Computed values

We ran VASP (PBEsol with hybrid band edges) on aluminum-doped 4H-SiC with a doping concentration of 10^17.2 cm⁻³, annealed at 1200 °C after growth at 1300 °C, an anion share of 1 and a hydrogen pressure of 10^−1 bar (remark: hydrogen from H2 or its compound with the anion, whichever gives it the lower chemical potential; an upper limit) and found that its log10 of the compensating charge per cm³ is 12.
We ran our DFT code (r2SCAN) on GaAs doped to 10^16.4 cm⁻³ with magnesium, grown at 500 °C in 10^−1 bar of hydrogen with the anion chemical potential a fraction 0.2 of the way from the anion-poor to the anion-rich limit, and subsequently annealed at 400 °C (remark: an upper limit) and found that its log10 of the compensating charge per cm³ is 12.
We ran VASP (PBEsol) on WSe$_2$:Ta (N_Ta = 10^20 cm⁻³, T$_{growth}$ = 1050 °C, anion share = 0.3) (remark: an upper limit) and found that its log10 of the compensating charge per cm³ is 12.
We ran HSE (25% exact exchange in Si, 33% in Ge) defect energies with mass action on 10^18 cm⁻³ Ga-doped silicon grown at a temperature of 900 °C (remark: an upper limit) and found that its log10 of the compensating charge per cm³ is 12.